## rhombohedral Sb2Te3, mercury substitutional on antimony (HgSb), 1 in 14
rev-vdW-DF2 results
substitutional energy: 0.53 eV

## BaMgS2 (Pnma, orthorhombic)
DFT-HSE06 results
volume: 26.3 A^3/atom

## W2MoGe2Si4 (110) surface (I4mm, tetragonal), 4.6 Å film
DFT-HSE06 results
remark: doubtful: it includes the strain energy of another functional's geometry
surface formation energy: 2.31 J/m2

## In2TeS (Pmn2_1, orthorhombic)
AM05 results
directional harmonic mean hole mass ⟨1/mh*⟩⁻¹: 0.442 mₑ